First-principles data

Within r²SCAN, hexagonal MgNi6Ge6(10-11) in #191 (7.6 Å thick layer) is found to have a γ_surf of 1.14 J/m2. hexagonal Sc3Pt3CuGe2(10-10) in #189 (22.7 Å thick layer) was studied in WC (remark: doubtful: it includes the strain energy of another functional's geometry), where its γ_surf equals 1.86 J/m2. Within HSE06, hexagonal Ta4AuSiC2(11-20) in #187 (7.9 Å thick layer) (remark: doubtful: it includes the strain energy of another functional's geometry) is found to have a γ_surf of 2.68 J/m2. Within GGA-PBEsol, orthorhombic BaSr2O3(100) in #71 (3.7 Å thick layer) is found to have a γ_surf of 0.75 J/m2. Within GGA-PBEsol, tetragonal Mg2Pd3Zn(110) in #123 (8.4 Å thick layer) is found to have a γ_surf of 1.39 J/m2. Within GGA-PBEsol, cubic EuPtGe(001) in #198 (9.7 Å thick layer) (remark: doubtful: the cells may differ in a second way, such as a distortion that only some of them made, so their differences needn't come from the stated change) is found to have a γ_surf of 1.23 J/m2. Within BLYP, the (010) surface of Sr2Au2Sb in Immm (9.9 Å film) is found to have a γ_surf of 0.35 J/m2. tetragonal TaPd2Zn(110) in #123 (6.0 Å thick layer) was studied in PET-OMat-S (machine-learned potential), where its γ_surf equals 1.77 J/m2. rhombohedral Sc4RhPd2Au(10-10) in #166 (6.7 Å thick layer) was studied in BEEF-vdW (remark: doubtful: it includes the strain energy of another functional's geometry), where its γ_surf equals 1.35 J/m2. tetragonal MgPt2In(100) in #139 (8.3 Å thick layer) was studied in HSE06 (remark: doubtful: it includes the strain energy of another functional's geometry), where its γ_surf equals 1.24 J/m2. Within WC, rhombohedral HgMgTe2(11-20) in #160 (4.6 Å thick layer) (remark: doubtful: it includes the strain energy of another functional's geometry) is found to have a γ_surf of 0.27 J/m2. perovskite YRuO3(100) (8.7 Å thick layer) was studied in PET-OMat-S (machine-learned potential), where its γ_surf equals 1.40 J/m2. tetragonal Rh8Cu(110) in #139 (5.6 Å thick layer) was studied in r2SCAN+SOC (remark: doubtful: it includes the strain energy of another functional's geometry), where its γ_surf equals 2.44 J/m2. Within LDA, the (100) surface of BaSrBiF2 in I4mm (6.2 Å film) is found to have a γ_surf of 0.80 J/m2. The (11-20) surface of HfZr2S6 in P-3m1 (4.7 Å film) was studied in r²SCAN, where its γ_surf equals -0.06 J/m2. Within WC, trigonal MgBe2N2(10-11) in #164 (13.6 Å thick layer) (remark: doubtful: it includes the strain energy of another functional's geometry) is found to have a γ_surf of 1.22 J/m2. Within r2SCAN+D3(BJ), tetragonal Ti2Nb2CN3(110) in #123 (10.8 Å thick layer) is found to have a γ_surf of 1.88 J/m2. tetragonal MnIr4(001) in #87 (7.6 Å thick layer) was studied in PET-OMat-S (machine-learned potential) (remark: not the ground state), where its γ_surf equals 2.86 J/m2. tetragonal Co8Au(001) in #139 (7.1 Å thick layer) was studied in MACE-MPA-0 (machine-learned potential), where its γ_surf equals 2.22 J/m2. Within r²SCAN, the (100) surface of YFe4As2 in P42/mnm (7.1 Å film) (remark: doubtful) is found to have a γ_surf of 1.53 J/m2. tetragonal BaSr2Zn(110) in #99 (5.7 Å thick layer) was studied in HSE06 (remark: doubtful: it includes the strain energy of another functional's geometry), where its γ_surf equals 0.36 J/m2. Within r²SCAN, the (10-10) surface of Pd5AgSn3 in P63/mcm (13.7 Å film) is found to have a γ_surf of 0.99 J/m2. Within r²SCAN, monoclinic Tc2P3(100) in #12 (10.2 Å thick layer) is found to have a γ_surf of 1.28 J/m2. Within r2SCAN+D3(BJ), the (010) surface of SrZnGa2 in Cmcm (10.6 Å film) is found to have a γ_surf of 0.83 J/m2. Within HSEsol, tetragonal Hf4MoPd(110) in #123 (11.7 Å thick layer) (remark: doubtful: it includes the strain energy of another functional's geometry) is found to have a γ_surf of 1.96 J/m2. The (10-10) surface of Ti3Co2Au3 in P-62m (17.6 Å film) was studied in EAM (force field), where its γ_surf equals 1.51 J/m2. rhombohedral La3ZnN(11-20) in #167 (10.6 Å thick layer) was studied in r2SCAN+D3(BJ) (remark: doubtful: it includes the strain energy of another functional's geometry), where its γ_surf equals 1.16 J/m2. orthorhombic CsPb2Cl5(100) in #71 (6.5 Å thick layer) was studied in PET-OMAD-S+D3(BJ) (machine-learned potential), where its γ_surf equals 0.39 J/m2. Within MS-PBEl, the (10-10) surface of Ca6NiSb2 in P-62m (7.1 Å film) (remark: doubtful: it includes the strain energy of another functional's geometry) is found to have a γ_surf of 0.55 J/m2. monoclinic LaCO(010) in #12 (7.9 Å thick layer) was studied in LDA (remark: doubtful: it includes the strain energy of another functional's geometry), where its γ_surf equals 0.95 J/m2. hexagonal Nb4AlC2As(11-20) in #187 (6.4 Å thick layer) was studied in r²SCAN, where its γ_surf equals 2.41 J/m2. The (100) surface of Ca2Zn3 in Immm (4.4 Å film) was studied in HSE06 (remark: doubtful: it includes the strain energy of another functional's geometry), where its γ_surf equals 0.79 J/m2.